DFT results

Calculations on tetragonal Be₂SnGeAs₄ [I-4] (ε_biax = -1% in the (001) plane) with WC yield a volume of 20.6 Å³/atom.